Simulation summary

Bi2 Cl9 Cs3 in P3̄m1 by r²SCAN and r²SCAN+rVV10 -> maximum polar LO phonon wavenumber 290 1/cm
Ba2 Fe1 O5 Sc1 in P2₁/m by r²SCAN+U and HSE06 -> maximum polar LO phonon wavenumber 737 1/cm
Ag2 S2 Sn1 Te1 in Cmc2₁ by r²SCAN and r²SCAN+rVV10 -> maximum polar LO phonon wavenumber 372 1/cm
FeCH3PO3·H2O in P21 by r²SCAN+rVV10 and HSE06 -> maximum polar LO phonon wavenumber 3665 1/cm
O8 Sr3 Ta2 in C2/c by r²SCAN -> maximum polar LO phonon wavenumber 777 1/cm
Ag2 O2 Pd1 in Immm by r²SCAN -> maximum polar LO phonon wavenumber 543 1/cm
Li1 Rb1 Se1 in P4/nmm by r²SCAN and r²SCAN+rVV10 -> maximum polar LO phonon wavenumber 380 1/cm
Cl10 K4 O1 Ru2 in I4/mmm by r²SCAN and r²SCAN+rVV10 -> maximum polar LO phonon wavenumber 958 1/cm
Mn1 S7 Y4 in Cm by r²SCAN and HSE06 -> maximum polar LO phonon wavenumber 355 1/cm
PdP3O9 in P-1 by r²SCAN and HSE06 -> maximum polar LO phonon wavenumber 1283 1/cm
Sr(IO₃)₂·H₂O in C2/c by r²SCAN (remark: has imaginary modes) -> maximum polar LO phonon wavenumber 3606 1/cm
TbPtSb in F-43m by r²SCAN -> maximum polar LO phonon wavenumber 155 1/cm
O6 Ti2 Zr1 in P1 by r²SCAN -> maximum polar LO phonon wavenumber 830 1/cm
As4 Cd1 Ga4 S1 in R3m by r²SCAN -> maximum polar LO phonon wavenumber 369 1/cm
La1 O12 Y7 in I2₁2₁2₁ by r²SCAN -> maximum polar LO phonon wavenumber 612 1/cm
Cu1 O8 W2 Y1 in P2/c by r²SCAN -> maximum polar LO phonon wavenumber 889 1/cm